Computed values

FrCsAu6Se4 (C2/m) by hybrid DFT (HSE06) (remark: doubtful: it includes the strain energy of another functional's geometry) → ΔH_mix relative to FrAu3Se2 (P-3m1) and CsAu3Se2 (P-3m1) 0.034 meV per atom